Simulation summary

[r²SCAN on HSE06 geometries] wurtzite GaN (P63mc), pair made of a vacant nitrogen site and a scandium dopant on a gallium site, charge -1, spin 1, about Cs symmetry, nucleus: Sc with 3 N at 2.11 to 2.13 Å, part of the defect and with the most spin (remark: transition-metal guests' couplings missed their lab check; the ground state is unsure; the orbital term is left out, and may be large): isotropic ⁴⁵Sc hyperfine coupling a = 29.5 MHz, axial ⁴⁵Sc hyperfine coupling b (A∥ = a + 2b) = -4.74 MHz